Calculated properties

When the surface reaction CH3CHC(C)O(ads) + O(ads) → CH2CHC(C)O(ads) + OH(ads) on Mo(321) is calculated with harmonic transition-state theory on optB88-vdW//rev-vdW-DF2 (remark: the same calculation in rev-vdW-DF2 missed its lab check on barriers), the log10 k_fwd (s⁻¹ per site, unit coverages) at 200 °C is -0.6, the log10 k_fwd (s⁻¹ per site, unit coverages) at 300 °C is 1.8, the log10 k_fwd (s⁻¹ per site, unit coverages) at 400 °C is 3.5 and the log10 of the backward rate constant in site⁻¹ s⁻¹ at 300 °C and unit coverages is 2.1.